Computed values

PBEsol gives SnGe6Si3 (Cm) (+1.2% uniaxial strain along [100]) an energy relative to the unstrained structure of 1.395 meV per atom and a uniaxial stress σ (positive in tension) of 1.617 GPa. PET-MAD-S 1.6 (machine-learned potential) predicts that LuMn4Al8 (I4/mmm) (sheared by +3.6% between the [110] and [001] axes) has an energy relative to the unstrained structure of 3.341 meV per atom and a shear stress τ of 2.145 GPa.